Formula  Symmetry  Method  Plasma frequency [eV]  vF,rms [×10⁵ m/s]  ρ·λ [×10⁻¹⁶ Ω m²]  Plasma frequency along the direction where it is lowest [eV]  ħω_p (max) [eV]  Resistivity–mean free path product along the best axis [×10⁻¹⁶ Ω m²]
ZrCoSn  P-62m  DFT (r2SCAN)  1.77  3.16  51.6  0.87  2.81  20.7
AgPd₃Zn  C2/m  DFT (r2SCAN)  5.46  7.26  12.9  4.36  6.11  9.83
Ag₄As  I4/m  DFT (r2SCAN)  4.87  6.82  15.9  4.17  5.18  14.7
GaNiTi  P6₃/mmc  DFT (r2SCAN)  3.29  3.52  17.2  3.19  3.48  14.6
RhV₂  C2/m  DFT (r2SCAN)  2.91  2.30  15.5  2.14  3.41  11.3
CaCuBi2  P4/nmm  r2SCAN+rVV10  4.76  7.33  17.4  2.99  5.43  13.9
Co₂HoSi₂  I4/mmm  DFT (r2SCAN)  4.05  4.64  15.0  3.46  5.03  10.9
Ge₃SSc₈Se₄  R3̄m  DFT (r2SCAN)  3.57  6.29  24.5  3.46  3.62  24.0
CeOs2Si2  I4/mmm  DFT (r2SCAN)  3.28  2.90  16.6  2.87  3.98  13.2
Au2ZnAl  P4mm  DFT (r2SCAN)  7.00  11.4  11.9  6.69  7.14  11.6
ZrIrIn  Pnma  DFT (r2SCAN)  2.85  3.58  22.9  2.69  3.10  21.0
AuCu₂Zn₂  P4/mbm  DFT (r2SCAN)  6.76  9.67  11.2  6.57  7.12  9.21